[DFT-LDA] ordered Ga0.2Al0.8Sb [Cm, monoclinic], biaxially strained by +2.4% in the (100) plane: harmonic mean of the directional hole effective masses = 0.089 m₀
[PBE+rVV10L] BaHf2O6Sr [Pmm2, orthorhombic], biaxially strained by +1% in the (100) plane (remark: doubtful): harmonic mean of the directional hole effective masses = 1.252 m₀
[SCAN] tin(IV) fluoride [I4/mmm, tetragonal], +1.6% biaxial (001) strain at constant perpendicular cell length: harmonic mean of the directional hole effective masses = 3.236 m₀
[DFT (PBE)] AuCu7O4 [C2/m, monoclinic]: harmonic mean of the directional hole effective masses = 0.525 m₀
[DFT (PBEsol)] Cu2GePbS4 [I-4, tetragonal], biaxially strained by -1.2% in the (001) plane: harmonic mean of the directional hole effective masses = 0.829 m₀, strain energy per atom = 1.101 meV/atom, average of the two in-plane principal stresses (tension taken as positive) = -0.708 GPa
[DFT (PBEsol)] NbO5Ta [P2/m, monoclinic], biaxially strained by -0.5% in the (010) plane: harmonic mean of the directional hole effective masses = 1.751 m₀, strain energy per atom = 1.094 meV/atom, average of the two in-plane principal stresses (tension taken as positive) = -2.478 GPa
[DFT (PBE)] HgCd3S3Se [P3m1] (remark: doubtful: the gap is so narrow that the bands may be inverted): harmonic mean of the directional hole effective masses = 0.138 m₀
[r2SCAN+rVV10] PbGe3S4 [Pm], on the lattice of PbGe3Se4: harmonic mean of the directional hole effective masses = 1.615 m₀
[DFT (PBEsol)] HfO6Pb2Ti [I4mm, tetragonal], +2% biaxial (100) strain at constant perpendicular cell length: harmonic mean of the directional hole effective masses = 0.533 m₀, strain energy per atom = 8.670 meV/atom, average of the two in-plane principal stresses (tension taken as positive) = 5.366 GPa
[DFT-LDA] Ag2Cs2S4Ti [P4_2/mcm, tetragonal]: harmonic mean of the directional hole effective masses = 0.540 m₀
[DFT (PBE)] SnGeO4 [Cmmm], -1.5% biaxial strain in the (010) plane: harmonic mean of the directional hole effective masses = 1.411 m₀, strain energy per atom = 9.811 meV/atom, average of the two in-plane principal stresses (tension taken as positive) = -9.250 GPa
[r2SCAN meta-GGA] ordered Ge0.125Si0.875C [R3m, rhombohedral]: harmonic mean of the directional hole effective masses = 0.594 m₀
[DFT-LDA] S5Se5Sn3Zr2 [P3m1, trigonal]: harmonic mean of the directional hole effective masses = 0.670 m₀
[DFT-LDA] SSb2SeTe [R3m, rhombohedral], +1.5% biaxial (0001) strain at constant perpendicular cell length: harmonic mean of the directional hole effective masses = 0.219 m₀
[DFT (PBEsol)] O9Pb3SnTi2 [P4mm, tetragonal]: harmonic mean of the directional hole effective masses = 0.571 m₀
[BLYP] CaHf2O6Sr [P4/mmm, tetragonal], under 3 GPa (remark: doubtful): harmonic mean of the directional hole effective masses = 1.257 m₀
[DFT (PBEsol)] Zn2SeTe [P3m1]: harmonic mean of the directional hole effective masses = 0.226 m₀
[DFT (PBEsol)] GaInO6Sc2 [Cm, monoclinic] (remark: doubtful): harmonic mean of the directional hole effective masses = 1.393 m₀
[mBJ+SOC] HSeY [P-6m2, hexagonal]: harmonic mean of the directional hole effective masses = 0.305 m₀
[LAK] cubic perovskite lead zirconate (remark: doubtful): harmonic mean of the directional hole effective masses = 1.605 m₀
[PBE+U] Mg3ZnSi2O8 [Pmc21] (remark: doubtful): harmonic mean of the directional hole effective masses = 3.697 m₀
[GLLB-SC] calcium cyanamide [R-3m, rhombohedral]: harmonic mean of the directional hole effective masses = 1.137 m₀
[DFT (PBE)] CaMgO2 [R-3m, rhombohedral], biaxially strained by -1% in the (11-20) plane: harmonic mean of the directional hole effective masses = 0.912 m₀, strain energy per atom = 1.879 meV/atom, average of the two in-plane principal stresses (tension taken as positive) = -2.710 GPa
[r2SCAN meta-GGA] ordered RuGe0.25Si0.75 [R3, rhombohedral] (remark: doubtful: the gap is so narrow that the bands may be inverted): harmonic mean of the directional hole effective masses = 1.191 m₀